DFT results

| Compound | Space group | Method | Lowest optical phonon at the zone centre (negative if imaginary) [cm⁻¹] |
|---|---|---|---|
| InAlSe3 | R32 | DFT-LDA | 62.08 |